rhombohedral CaHfO3 (space group R3c) by r2SCAN (remark: without LO-TO splitting) -> ω_max(Γ) 796 cm^-1
triclinic Hg2InAlF4 (space group P1) by PBEsol (remark: without LO-TO splitting) -> ω_max(Γ) 755 cm^-1
LiLaSTe (space group P3m1) by r2SCAN (remark: without LO-TO splitting) -> ω_max(Γ) 360 cm^-1
LaAuSn (space group P63mc), -1% biaxial strain in the (0001) plane by PBEsol (remark: without LO-TO splitting) -> ω_max(Γ) 162 cm^-1
Pt3Mg (space group Pm-3m) by MACE-MPA-0 (machine-learned potential) (remark: without LO-TO splitting) -> ω_max(Γ) 245 cm^-1
rhombohedral AgLi4NBr2 (space group R-3m) by PBE0-1/3 (remark: without LO-TO splitting) -> ω_max(Γ) 688 cm^-1
moncheite (PtTe2), -1% [11-20] uniaxial strain by LDA (remark: without LO-TO splitting) -> ω_max(Γ) 174 cm^-1
rhombohedral CsWBr6 (space group R-3m), (0001) plane strained biaxially by +4.5%, remaining dimensions unchanged by SevenNet-l3i5 (machine-learned potential) (remark: without LO-TO splitting) -> ω_max(Γ) 208 cm^-1